Q: What does HSE give for trigonal BaSrNiF6 (barium strontium nickel fluoride) in P3m1 (remark: doubtful: the cell and its end members may not have kept one structure)?
A: The enthalpy of mixing ΔH_mix from the P-3m1 end members Ba2NiF6 and Sr2NiF6 is 13.31 meV per atom.